the aqueous cleavage of the Si-O bond of Si(OH)2-O in the ring Si(OH)2O(SiH2O)4 (a cluster model of SiO2) by OH⁻, 3 further explicit waters, etchant at 1 mol/L, associative path by ωB97M-V/SMD//B3LYP-D4 (remark: this method missed its lab check) => Gibbs energy of activation at 25 °C taken as the largest increase from the reactants or any preceding minimum 61.5 kJ/mol, log10 of the per-bond transition state theory rate in s⁻¹ at 25 °C in 1 M etchant 2.0, Eyring log(k2/M⁻¹ s⁻¹) per bond at 25 °C and infinite dilution 6.8
amorphous InGaZnO4 (cooled at 3 K/ps), O atom (neighbours Ga at 1.83 Å (which has 4 O), Ga at 1.87 Å (5 O), In at 2.22 Å (5 O); 3.32 Å from the defect) at an O vacancy (charge 0; the missing O was bonded to 2 In and 1 Zn; nearest metals In at 1.8 Å, In at 1.9 Å, Zn at 2.0 Å, Ga at 3.0 Å and Zn at 3.4 Å) by HSE06 ΔSCF on r2SCAN geometries (remark: not checked against measurements; a learned potential made the glass) => ΔEB(O 1s) with respect to the pristine-film O average -0.63 eV
a-Al₂O₃ (7.2 OH/nm²), surface Al atom (bonded to 5 O, and to N of the adsorbate; 1.8 Å below the adsorbate-free surface's top heavy atom) beside intact adsorbed SiH3(NEt2), coverage 0.90 per nm² by HSE06 ΔSCF on r2SCAN+rVV10 geometries (remark: its lab check passed, but had no case like this; one small patch, and a learned potential made the glass; the surface is metastable, as it has a lower form) => aluminum 2p3/2 core-electron binding energy shift (ΔCEBE) from the same level in the substrate 0.70 eV
titanium monosilicide [Pnma], Cᵢ defect by PBEsol + defect scattering theory (remark: not checked against measurements; only the initial slope, as a whole at.% may add far less; another form has nearly the same energy) => Tr(Δρ0)/(3c) (c → 0) 32.0 μΩ cm per at.%